1. SnSr3Se2S2 (No. 8): r2SCAN+rVV10 shear elastic modulus 25 GPa, tensile modulus 64 GPa
2. In5CuTe8 (No. 119): r2SCAN+rVV10 shear elastic modulus 17 GPa, tensile modulus 44 GPa
3. BeV4Se8 (F-43m), temperature: 300: Boltzmann equation in r2SCAN (remark: without scattering by spins) average κ_L (r2SCAN, 300 K) 9.9 W/mK, κ_lat along the lowest-conductivity axis (T = 300 K, BTE, r²SCAN) 9.89 W/mK, ratio of largest to smallest principal lattice thermal conductivity at 300 K from the phonon Boltzmann equation at the r²SCAN level 1.00
4. Bi3Ag (No. 44): r2SCAN+rVV10 net magnetic moment μ 0.0 Bohr magnetons per atom